- a-InGaZnO₄ cooled at a rate of 270 × 10¹² K/s, O atom (bonded to 1 In and 2 Ga; 3.19 Å from the defect) at an O vacancy (charge 0; the missing O was bonded to 1 In, 1 Ga and 2 Zn; nearest metals In at 1.6 Å, Zn at 1.8 Å, Ga at 2.3 Å, Zn at 2.8 Å and Ga at 3.4 Å): DFT-r2SCAN (remark: such values missed their lab check; a learned potential made the glass) ¹⁷O QCC (C_Q) 4.69 MHz, η_Q 0.63